Computed values

Calculations on the (103) surface of Ni6RuZn (I41/amd) with r2SCAN yield a work function of 4.78 eV. With r2SCAN, we obtain for InAlO3 (Pna21) a volume of 11.3 Å³/atom. Calculations on LiAgGa2O4 (P-3m1) with r2SCAN yield a bulk modulus of 147 GPa. Calculations on CuPt-ordered Ga2SbAs (R3m) with r2SCAN+rVV10 yield a formation energy of -0.28 eV/atom. With r2SCAN, we obtain for the (0001) surface plane of BaNi₂V₂O₈ (barium nickel vanadate) (R3̄) (remark: on (0001), with the saddle 0.02 eV below the gas) a barrier to splitting gaseous H2O in r2SCAN of 0.00 eV. With r2SCAN, we obtain for Co₂F₉I₅IrP₃ (C2) a magnetic moment of 0.00 μB/atom. With HSE06, we obtain for sulvanite-type copper niobium sulfide (no spin) a calculated band gap of 2.68 eV. Calculations on InLi₄S₈SbZn₂ (P222) with r2SCAN+rVV10 yield a volume of 21.1 Å³/atom.